DFT results

Mg2Zn2SeTe3 [P-4m2]; AM05 (remark: doubtful: it includes the strain energy of another functional's geometry); heat of formation -0.6 eV/atom